Within GGA-PBEsol, defect chalcopyrite mercury indium selenide is found to have a CBM effective mass of 0.07 m0.
zinc blende SnGe (at a pressure of 6 GPa) was studied in PET-OMat-S (machine-learned potential), where its mean atomic volume equals 27.1 Å3/atom.
LiNi3Cu3Sn (space group #38) was studied in LDA, where its theoretical band-gap energy equals 0.00 eV.
Within GGA-PBEsol, CsBiRe2O8 (space group #164) (+3% (0001) biaxial strain) is found to have a DOS within ~0.4 eV of E_F of 0.507 states/eV per atom, a strain energy per atom of 5.322 meV per atom and a mean in-plane stress σ_∥ (positive = tensile) of 1.391 GPa.
Within PBE+D3(BJ), NbWN2Cl2 (space group Cm) (-2.4% biaxial strain in the (100) plane) is found to have a DOS within ~0.2 eV of E_F of 0.330 states/eV per atom, a strain energy per atom of 22.89 meV per atom and a mean in-plane stress σ_∥ (positive = tensile) of -10.43 GPa.
Cs4AlVP4 (space group #23) was studied in SevenNet-0 (machine-learned potential), where its bulk modulus B_0 equals 20 GPa.
Within PW91, Ti2CN (space group #166) is found to have a DOS within ~0.2 eV of E_F of 0.324 states/eV per atom and a mean Fermi velocity ⟨v_F⟩ of 6.048 10⁵ m/s.
t-barium tetrafluorostannate (uniaxial strain ε = +3% along [110]) was studied in r²SCAN, where its one-third of the trace of the high-frequency dielectric tensor equals 3.006 and its long-wavelength index of refraction (isotropic average) equals 1.734.
Within HSE06@PBE, Si2N2O (space group Cmc21) (-4.5% biaxial strain in the (001) plane, other dimensions held) is found to have a theoretical band-gap energy of 7.07 eV.
K2AuF5 (space group #63) was studied in LDA, where its enthalpy of formation equals -2.13 eV per atom.
W3MoSe8 (space group #25) (+1.5% (010) biaxial strain) was studied in vdW-DF (remark: doubtful), where its CBM effective mass equals 0.76 m0.
A 2D form of GeIn2Te4 (biaxial strain ε_∥ = +0.75%) was studied in GGA-PBEsol, where its theoretical band-gap energy equals 0.00 eV.
Within PET-OMat-S (machine-learned potential), GeSi5N8 (space group Pm) (+2% uniaxial strain along [010]) is found to have a mean atomic volume of 11.1 Å3/atom.
Within r²SCAN, CaCu5-type ThCo5 is found to have a theoretical band-gap energy of 0.00 eV.
Within GGA-PBE, a sheet of NbWMo2S5Se3 (-1% biaxial strain in its plane) is found to have a mean nearest-neighbour distance of 2.445 Å, a height difference Δz between the highest and lowest atoms of 3.498 Å, a shortest Mo–neighbor distance in the first coordination shell of 2.410 Å and a maximum first-shell Mo–neighbour separation r_max of 2.559 Å.
Within LDA, MgZrBi2 (space group #166) (remark: doubtful: it includes the strain energy of another functional's geometry) is found to have an enthalpy of formation of -0.23 eV per atom.